Computed values

We ran PBEsol on C$_{2}$CoY (No. 38) and found that its formation energy is -0.4 eV/atom.
When Nb2RuAg (P4/mmm) is calculated with LDA, the lowest optical phonon at the zone centre (negative if imaginary) is 126.2 cm⁻¹.
When Ag2ZnGa (I-4m2) is calculated with PBEsol, the lowest optical phonon at the zone centre (negative if imaginary) is 96.88 cm⁻¹, the resistivity from phonons at 300 K (in the basal plane) is 10.62 μΩ cm, the resistivity from phonons at 300 K (along c) is 23.17 μΩ cm, the electron-phonon coupling constant λ is 0.576 and the electrons' mean free path at 300 K is 9.077 nm.
When ordered Sc$_{2}$Se$_{2.5}$S$_{0.5}$ (No. 6) is calculated with AM05 (remark: doubtful: it includes the strain energy of another functional's geometry), the formation energy is -1.7 eV/atom.
We ran HSE06 on Ba3Lu2O7 (I4/mmm) (at 12 GPa) and found that its calculated band gap is 0.0 eV.
When CCdHf$_{2}$ (No. 160) is calculated with r²SCAN, the density of states within about 0.2 eV of the Fermi level is 0.490 states/eV per atom, the mean Fermi velocity is 4.156 10⁵ m/s, the Drude plasma energy (mean over directions) is 4.071 eV, the Drude plasma energy (in the basal plane) is 4.729 eV, the Drude plasma energy (along c) is 2.232 eV and the resistivity times mean free path, ρλ (mean over directions) is 15.90 10⁻¹⁶ Ω m².
When ordered GeS$_{0.5}$Se$_{1.25}$Te$_{0.25}$ (No. 156) is calculated with BEEF-vdW, the formation energy is -0.1 eV/atom.
We ran HSE06 on Al$_{2}$Ga$_{3}$InN$_{6}$ (No. 1) and found that its calculated band gap is 3.4 eV.